Calculated properties

one-shot HSE06 on r2SCAN+rVV10 orbitals and geometries run on isolated slab with 6 metal-atom layers built from bulk P42/nmc Hf0.5Zr0.5O2 in the (101) orientation, indexed on a 3.6 × 3.6 × 5.2 Å cell, Hf and Zr in alternate planes, with 2 H2O taken up on each face, doped with 1 La for Hf and 1 interstitial H per 45 Å² cell, dopants in the second cation layer at the face with the higher vacuum level before doping (remark: the same calculation in r2SCAN+rVV10 missed its lab check) finished: relative energy of La at this site vs. the film center (negative if more stable here) = -0.432 eV per La
RPBE//r2SCAN+rVV10 run on H-covered AlN(000-1) surface, reaction InCH3(g) + H* → InH(CH3)* (insertion in a surface bond) at a surface N atom, H on three top atoms in four, 1.00 nm² cell (remark: not checked against measurements) finished: transition-state energy above the adsorbed reactants = 1.50 eV, transition state energy ETS referenced to the non-interacting reactants = 1.13 eV, energy barrier in the reverse direction = 1.13 eV
r2SCAN run on cubic diamond (carbon), substitutional Pt atom (PtC), net spin 2 μB at charge 0 and 3 μB at charge -1, in a metastable form at charge 0 (remark: this method missed its lab check) finished: ε(-/0) − Ev = 3.22 eV, Ec − ε(-/0) = 1.14 eV
harmonic transition-state theory on optB88-vdW//rev-vdW-DF2 run on the reaction SiH3Cl* → SiH3* + Cl* on Si-terminated Mo3Si(110) precovered with 7.4 Br per nm², 1.35 nm² cell (remark: the same calculation in rev-vdW-DF2 missed its lab check on clean surfaces' barriers; the layer rearranges into a higher form than its reference, and a lower one may exist) finished: base-10 logarithm of the forward reaction rate constant in s⁻¹ at 200 °C = -4.8, base-10 logarithm of the forward reaction rate constant in s⁻¹ at 300 °C = -2.2, base-10 logarithm of the forward reaction rate constant in s⁻¹ at 400 °C = -0.4, decadic logarithm of the reactive sticking coefficient at 300 °C in the absence of blocking by the layer = -14.4
r2SCAN with half a core hole run on amorphous oxide of Ga and Zn in the atomic ratio 5:1, O atom (neighbours Ga at 1.83 Å (which has 4 O), Ga at 1.91 Å (5 O), Zn at 2.03 Å (5 O)), defect-free, quenched sample 6, 1 eV broadening, energy scale calibrated to ZnO's measured peak (remark: not checked against measurements; a learned potential made the glass) finished: O K-edge XANES peak height (absolute cross section, peak 1 of 4) = 1.25 Mb, σ_peak (O K-edge, 2nd of 4 peaks) = 0.95 Mb, oxygen K-edge X-ray absorption cross section at peak 3 of 4 = 0.68 Mb, O K-edge XAS peak cross-section (peak 4 of 4) = 0.51 Mb
LAK on r2SCAN geometries run on amorphous In-Ga-Zn oxide (In:Ga:Zn = 2:3:1), O atom (bonded to 2 In and 1 Ga; 3.23 Å from the defect) at an O vacancy holding one H (charge +1; as H on metal; the missing O was bonded to 1 In and 2 Ga; nearest metals Ga at 1.8 Å, In at 1.9 Å, Ga at 2.8 Å, Ga at 3.3 Å and Ga at 3.4 Å) (remark: such values missed their lab check; a learned potential made the glass) finished: C_Q(¹⁷O) = 4.72 MHz
DD-RSH-CAM run on alpha-quartz GeO2 (P3121), Ca on Ge's site (remark: this charge state isn't settled) finished: dNN(Ca–O) at q = +4 = 2.24 Å, Ca displacement from the ideal lattice site, charge state +4 = 2.21 Å, dNN(Ca–O) at q = +3 = 2.12 Å, Ca displacement from the ideal lattice site, charge state +3 = 2.02 Å, dNN(Ca–O) at q = -1 = 2.12 Å, Ca displacement from the ideal lattice site, charge state -1 = 0.96 Å
HSE06 run on wurtzite gallium nitride (P6_3mc, #186), B-Li pair (BGa–LiGa), net spin 0 μB at charge 0 and 1 μB at charge -1 (remark: the same atoms are lower as another defect) finished: configuration-coordinate difference ΔQ between the q = 0 and q = -1 equilibrium geometries = 4.74 amu^½ Å, maximum ionic displacement between the 0 and -1 charge states = 0.64 Å